DFT results

1. HfSiC₂ (P6₃mc, no. 186): GGA-PBE (remark: without LO-TO splitting) top zone-centre optical mode 799 1/cm
2. ordered In₀.₆Ga₀.₄P (I4̄m2, no. 119), -1.2% uniaxial strain along [100]: GFN1-xTB (tight binding) E_strained − E_unstrained 0.946 meV atom⁻¹, applied uniaxial stress (σ > 0 for tension) -1.029 GPa
3. HgZnS2 (Cm), +1.5% biaxial strain in the (010) plane, other dimensions held: Stillinger-Weber (force field) E_strained − E_unstrained 5.406 meV atom⁻¹, average of the two in-plane principal stresses (tension taken as positive) 2.510 GPa
4. Ge₂SiN₄ (P2₁/m, no. 11): SCAN calculated min. direct gap 3.270 eV
5. NaYCr₂O₆ (Pmn2₁, no. 31): r²SCAN calculated lowest unoccupied minus highest occupied band energy on the Brillouin-zone sampling grid (can exceed the band gap, 0 if smaller than 0.1 eV) 0.13 eV
6. ZrMoPBr (Pmm2, no. 25): r²SCAN density of electronic states g(E) within roughly 0.2 eV on either side of the Fermi level 0.342 states/eV per atom, average Fermi velocity 4.478 10⁵ m/s
7. rock-salt silver monochloride (Fm3̄m, no. 225), -1.5% biaxial strain in the (110) plane: vdW-DF E_strained − E_unstrained 1.004 meV atom⁻¹, average of the two in-plane principal stresses (tension taken as positive) -0.449 GPa
8. PdNiSn₂ (Pmn2₁, no. 31): MACE-MPA-0 (machine-learned potential) cell volume per atom 19 A^3/atom
9. Cs₃BiSbBr₉ (P3m1, no. 156), +1.12% shear strain between [11-20] and [1-100]: PET-MAD-S 1.6 (machine-learned potential) E_strained − E_unstrained 0.073 meV atom⁻¹, τ 0.064 GPa
10. K2PtC2 (P-3m1): HSEsol calculated min. direct gap 1.540 eV
11. FePdPt2 (Pmmm): GGA-PBEsol cell volume per atom 14 A^3/atom
12. chalcopyrite MgSiP2 (I-42d), +1.5% biaxial strain in the (001) plane: GGA-PBE electron effective mass 0.36 m0
13. TiHfO4 (Pnc2): HSEsol calculated band gap 4.8 eV [expt.: TiHfO4 (orthorhombic, Pbcn): optical gap = 3.42 eV (film, annealed, indirect allowed transition, XPS Hf:Ti 0.38:0.62, optical absorption)]
14. ordered Hf₀.₂Ti₀.₈Se₂ (P3̄m1, no. 164), +1.6% biaxial strain in the (0001) plane, other dimensions held: PBE+D3(BJ) E_strained − E_unstrained 3.952 meV atom⁻¹, average of the two in-plane principal stresses (tension taken as positive) 2.163 GPa
15. PbSnSSe (R3m, no. 160): r²SCAN cell volume per atom 27 A^3/atom
16. In2MnSnTe4 (I-42m), -0.8% biaxial strain in the (001) plane: GGA-PBEsol magnetic moment per atom 0.0 μB per atom